| compound | symmetry | functional | result |
|---|---|---|---|
| NiCuBi | P4/nmm, no. 129 | r2SCAN | resistivity times mean free path along worst axis 11.3 ×10⁻¹⁶ Ω m² |
| Ti5InGa2 | I4/mcm, no. 140 | r2SCAN | resistivity times mean free path along worst axis 32.5 ×10⁻¹⁶ Ω m² |
| Pd2Pt3Ge2 | C2/m, no. 12 | r2SCAN | resistivity times mean free path along worst axis 17.7 ×10⁻¹⁶ Ω m² |
| CaY2MgO | P4/mmm, no. 123 | r2SCAN | resistivity times mean free path along worst axis 78.6 ×10⁻¹⁶ Ω m² |
| ZrTi4Te8 | R-3m, no. 166 | r2SCAN+rVV10 | resistivity times mean free path along worst axis 47.2 ×10⁻¹⁶ Ω m²; spin polarisation of current -27 % |
| VNi6Pd | P4/mmm, no. 123 | r2SCAN | resistivity times mean free path along worst axis 9.58 ×10⁻¹⁶ Ω m²; spin polarisation of current 10 % |
| YPdPt2 | P4/mmm | r2SCAN | resistivity times mean free path along worst axis 15.0 ×10⁻¹⁶ Ω m² |
| Mg4NiAg2 | R-3m, no. 166 | r2SCAN | resistivity times mean free path along worst axis 16.0 ×10⁻¹⁶ Ω m² |
| ordered HfGa1.5Al1.5 | Pmmm, no. 47 | r2SCAN | resistivity times mean free path along worst axis 10.4 ×10⁻¹⁶ Ω m² |
| LaMn2Si2 | I4/mmm | r2SCAN | resistivity times mean free path along worst axis 27.2 ×10⁻¹⁶ Ω m² |
| NiAsSe | P2_1/c, no. 14 | r2SCAN | resistivity times mean free path along worst axis 21.5 ×10⁻¹⁶ Ω m²; spin polarisation of current 2 % |
| Pd3Au2Ga8 | Cmmm | r2SCAN | resistivity times mean free path along worst axis 16.5 ×10⁻¹⁶ Ω m² |
| Ta4Mo | I4/mmm, no. 139 | r2SCAN | resistivity times mean free path along worst axis 7.56 ×10⁻¹⁶ Ω m² |
| PdPt2Bi | Imma | r2SCAN | resistivity times mean free path along worst axis 18.0 ×10⁻¹⁶ Ω m² |
| Sc4CuAu2Zn | R-3m, no. 166 | r2SCAN | resistivity times mean free path along worst axis 13.8 ×10⁻¹⁶ Ω m² |
| AgAu6Zn2 | P-62m, no. 189 | r2SCAN | resistivity times mean free path along worst axis 13.7 ×10⁻¹⁶ Ω m² |